{"compound": "SbNbO4", "space_group": "Cmc21", "method": "r2SCAN+rVV10", "onset of strong absorption (10 per μm) [eV]": 3.164, "reflectance at 589 nm [%]": 19.15, "refractive index at 589 nm": 2.556, "extinction coefficient at 589 nm": 0.000, "refractive index at 193 nm": 2.137, "extinction coefficient at 193 nm": 1.523, "experimental value": "SbNbO4 (stibiocolumbite, Pna21): refractive index = 2.3977 (single crystal, at 589 nm, least principal value)"}
{"compound": "K2LuLaF8", "space_group": "P4/mmm", "system": "superlattice with a 1 + 1 repeat", "method": "MS1", "onset of strong absorption (10 per μm) [eV]": 8.063, "reflectance at 589 nm [%]": 4.309, "refractive index at 589 nm": 1.524, "extinction coefficient at 589 nm": 0.000, "refractive index at 193 nm": 1.671, "extinction coefficient at 193 nm": 0.000}